DFT results

Compound  Symmetry  System  Method  Remark  Result  observed
GaAlBAs₃  #44  (010) facet, 11.3 Å thick  HSE  -  ⟨d_NN⟩ 2.266 angstrom; vertical distance between the film's topmost and bottommost nuclei 10.15 angstrom; minimum interatomic distance 2.046 angstrom  -
La₃YSc₂O₆  #12  -  MACE-MPA-0 (machine-learned potential)  -  shear sound speed (polycrystalline) 3.008 km s⁻¹; Debye temperature Θ_D from the average sound velocity 367.0 K  -
Ti2MoCoIr2Si3  Amm2  -  GGA-PBEsol  -  density of electronic states g(E) within roughly 0.4 eV on either side of the Fermi level 0.743 states/eV per atom; energy of mixing ΔE_mix (reference states: Ti₂MoCo₃Si₃ and Ti₂MoIr₃Si₃, both in space group Amm2) -3.777 meV/atom  -
HgZn₂SSe₂  #44  -  GGA-PBEsol  -  lowest zone-center optical phonon frequency (negative if imaginary) 33.01 cm-1  -
Pd₂In₃  #164  Re substitutional on Pd, on 1 of 12 sublattice sites  HSE  doubtful: it includes the strain energy of another functional's geometry  substitution energy E_sub 3.17 eV  -
CaTlSbCl₆  #149  (112̄0) facet, 10.5 Å thick  HSEsol  -  calculated minimum direct band gap 3.957 eV  -
Mg2Cd2TeS3  Cm  -  GGA-PBEsol  -  mean atomic volume 25.9 A^3/atom  -
alpha-AgAlO₂  -  Hg substitutional on Al, on 1 of 7 sublattice sites  vdW-DF2  -  M_tot per cell 0.999 Bohr magnetons; largest local spin magnetic moment μ_spin 0.137 Bohr magnetons  -
Ga₅N₂P₃  #44  (100) facet, 5.4 Å thick  HSEsol  doubtful: it includes the strain energy of another functional's geometry  surface energy σ 1.00 J/m^2  -
BaAgBi  P63/mmc  -  HSE12  -  calculated energy of the lowest unoccupied state relative to the highest occupied state 0.149 eV  -
Sn3Ge13  Cm  neutral Ge vacancy (site 6 of 13), 48-atom cell  HSE  -  density of electronic states g(E) within roughly 0.4 eV on either side of the Fermi level 0.121 states/eV per atom  -
α-TeO₂  -  Bi substitutional on Te, on 1 of 8 sublattice sites  HSE  -  calculated maximum gap around the Fermi energy 3.530 eV; calculated energy of the lowest unoccupied state relative to the highest occupied state 0.000 eV; M_tot per cell 1 Bohr magnetons; largest local spin magnetic moment μ_spin 0.076 Bohr magnetons  undoped TeO2 (α, P41212): optical gap 3.75 eV
IrGeSe  #4  -  r²SCAN  -  electron band mass 1.13 m_e  -
Pt₇Cu  #225  Ag substitutional on Cu, on 1 of 4 sublattice sites  PET-OMat-S (machine-learned potential)  -  substitution energy E_sub 0.47 eV  -
Hf₄NO  #14  -  r²SCAN  -  minimum interatomic distance 2.215 angstrom  -
Mg3La3AuIn2  P31m  neutral Mg-on-In antisite, 27-atom cell  TM  -  density of electronic states g(E) within roughly 0.4 eV on either side of the Fermi level 0.890 states/eV per atom  -
Nb2Ni2GeSi  P4mm  Ta substituting for Nb (next to 4 Ge, 4 Nb, 4 Ni and 1 Si), 1 in 8  vdW-DF-cx  doubtful: it includes the strain energy of another functional's geometry  substitution energy E_sub 0.25 eV  -
wolframite-type InVO₄  -  Cu substitutional on vanadium, on 1 of 4 sublattice sites  TASK  -  calculated maximum gap around the Fermi energy 1.560 eV; calculated energy of the lowest unoccupied state relative to the highest occupied state 0.420 eV  -
MgZn₇SSe₇  #8  neutral antisite Mg on the Zn sublattice (site 5 of 5), 32-site supercell, all Δμ = 0 relative to the elemental phases  DFT-LDA  doubtful: it includes the strain energy of another functional's geometry  formation energy -0.97 eV  -
Zr₄Ag  #87  (110) facet, 5.0 Å thick  DFT-LDA  -  E_vac − E_F 2.95 eV  -
La₃CuN₃  #123  neutral N vacancy (next to 1 Cu), 28-site supercell, all Δμ = 0 relative to the elemental phases  r²SCAN  -  formation energy 3.03 eV  -
Mn₂FeB₂  #127  (101) facet, 7.7 Å thick  HSE  doubtful: it includes the strain energy of another functional's geometry  surface energy σ 2.76 J/m^2  -
Y₃Co₇Si₂  #12  Al substitutional on Si, on 1 of 6 sublattice sites  r²SCAN+rVV10  -  density of electronic states g(E) within roughly 0.4 eV on either side of the Fermi level 0.716 states/eV per atom; spin polarisation of the electronic states near the Fermi level -33.07 %; M_tot per cell 20.46 Bohr magnetons; largest local spin magnetic moment μ_spin 1.826 Bohr magnetons  -
Ru₃RhPt₂  #156  (112̄0) facet, 5.4 Å thick  r²SCAN  -  E_vac − E_F 4.84 eV  -